formula, space group, system, functional, remark, result
CuNiSr2Sb2, P-6m2, -1.2% biaxial strain parallel to (0001), DFT-LDA, -, density of electronic states g(E) within roughly 0.2 eV on either side of the Fermi level 0.456 states/eV per atom; strain-induced change in total energy 4.259 meV/atom; average of the two in-plane principal stresses (tension taken as positive) -2.256 GPa
LuAl, Pm-3m, -, r2SCAN meta-GGA, -, density of electronic states g(E) within roughly 0.2 eV on either side of the Fermi level 0.368 states/eV per atom; Fermi-surface average of vF 6.921 10⁵ m/s
Zn3CaGe, I4mm, -, DFT (PBEsol), -, density of electronic states g(E) within roughly 0.2 eV on either side of the Fermi level 0.279 states/eV per atom; polycrystalline shear modulus in the Voigt-Reuss-Hill approximation 41.32 GPa; E_VRH 103.5 GPa; direction-averaged Drude plasma frequency 5.571 eV; intraband plasma energy for polarisation parallel to the basal plane 5.371 eV; Drude plasma frequency for light polarized along c 5.949 eV
NiLaGe, I4_1md, -, revTPSS, -, density of electronic states g(E) within roughly 0.2 eV on either side of the Fermi level 0.749 states/eV per atom
Re3Si4, I4/mmm, -, r2SCAN-L, -, density of electronic states g(E) within roughly 0.2 eV on either side of the Fermi level 0.405 states/eV per atom
Ni4RhTa, F-43m, +1.5% biaxial strain parallel to (001), r2SCAN meta-GGA, -, density of electronic states g(E) within roughly 0.2 eV on either side of the Fermi level 1.055 states/eV per atom; strain-induced change in total energy 7.238 meV/atom; average of the two in-plane principal stresses (tension taken as positive) 6.243 GPa
Zn3Zr4Ta, P4/mmm, -, r2SCAN meta-GGA, -, density of electronic states g(E) within roughly 0.2 eV on either side of the Fermi level 0.787 states/eV per atom
quaternary Heusler CoFeCrGe, -, -, PBEsol+SOC, -, density of electronic states g(E) within roughly 0.2 eV on either side of the Fermi level 0.757 states/eV per atom; maximum atom-resolved spin moment 1.722 Bohr magnetons; magnitude of the largest atomic orbital magnetic moment 0.030 Bohr magnetons
GaTiIr2, Fm-3m, -, DFT (PBEsol), -, "density of electronic states g(E) within roughly 0.2 eV on either side of the Fermi level 1.339 states/eV per atom; Fermi-surface average of vF 1.857 10⁵ m/s; direction-averaged Drude plasma frequency 3.540 eV; bulk resistivity × MFP, directional mean 9.290 10⁻¹⁶ Ω m²"
HfNb3C2P2, P3m1, -, r2SCAN+SOC, -, density of electronic states g(E) within roughly 0.2 eV on either side of the Fermi level 0.243 states/eV per atom
CuNi, Pmma, -, PBEsol+SOC, -, density of electronic states g(E) within roughly 0.2 eV on either side of the Fermi level 1.254 states/eV per atom
VTiNbSi6, Fmm2, -, DFT (PBEsol), -, density of electronic states g(E) within roughly 0.2 eV on either side of the Fermi level 0.467 states/eV per atom; polycrystalline shear modulus in the Voigt-Reuss-Hill approximation 110.6 GPa; E_VRH 272.6 GPa; Poisson's ratio (Hill) 0.233; polycrystalline longitudinal elastic wave velocity vl 8.082 km s⁻¹; aggregate shear-wave velocity VS 4.772 km s⁻¹
MoW3, Immm, +2% biaxial strain in the (010) plane, HSE06 hybrid DFT, -, density of electronic states g(E) within roughly 0.2 eV on either side of the Fermi level 0.344 states/eV per atom; Fermi-surface average of vF 8.407 10⁵ m/s; strain-induced change in total energy 21.62 meV/atom; average of the two in-plane principal stresses (tension taken as positive) 10.59 GPa
B2 iron monosilicide, -, +2% biaxial strain parallel to (001), DFT-LDA, -, density of electronic states g(E) within roughly 0.2 eV on either side of the Fermi level 0.393 states/eV per atom; strain-induced change in total energy 13.70 meV/atom; average of the two in-plane principal stresses (tension taken as positive) 10.54 GPa
NbRu3, Pmm2, -, r2SCAN meta-GGA, -, "density of electronic states g(E) within roughly 0.2 eV on either side of the Fermi level 0.981 states/eV per atom; Fermi-surface average of vF 3.840 10⁵ m/s; direction-averaged Drude plasma frequency 6.037 eV; bulk resistivity × MFP, directional mean 6.877 10⁻¹⁶ Ω m²"
V3Cr5, P4/mmm, -, DFT (PBEsol), -, density of electronic states g(E) within roughly 0.2 eV on either side of the Fermi level 0.607 states/eV per atom
HfAg2Au, I4/mmm, on the lattice of TiAg2Au, optB88-vdW, -, density of electronic states g(E) within roughly 0.2 eV on either side of the Fermi level 0.509 states/eV per atom; Fermi-surface average of vF 4.637 10⁵ m/s
scandium monoselenide, P-6m2, -, LAK, -, density of electronic states g(E) within roughly 0.2 eV on either side of the Fermi level 1.401 states/eV per atom; Fermi-surface average of vF 2.281 10⁵ m/s
GaMn, P2_13, -, HSE06 hybrid DFT, -, density of electronic states g(E) within roughly 0.2 eV on either side of the Fermi level 0.499 states/eV per atom; spin polarization around the Fermi energy -64.30 %; maximum atom-resolved spin moment 4.189 Bohr magnetons
Ti6GeSi2, P-62m, -, DFT-LDA, -, density of electronic states g(E) within roughly 0.2 eV on either side of the Fermi level 0.611 states/eV per atom
RuAl, I41/amd, -, WC, -, density of electronic states g(E) within roughly 0.2 eV on either side of the Fermi level 0.912 states/eV per atom; Fermi-surface average of vF 3.306 10⁵ m/s
Al2PtNi, I-4m2, -, HSE06 hybrid DFT, -, density of electronic states g(E) within roughly 0.2 eV on either side of the Fermi level 0.177 states/eV per atom; Fermi-surface average of vF 10.05 10⁵ m/s
GeSc2Te4, R3m, -, rVV10, -, density of electronic states g(E) within roughly 0.2 eV on either side of the Fermi level 0.219 states/eV per atom
Mo5Ti, P-3m1, -, DFT (PBEsol), doubtful, density of electronic states g(E) within roughly 0.2 eV on either side of the Fermi level 0.504 states/eV per atom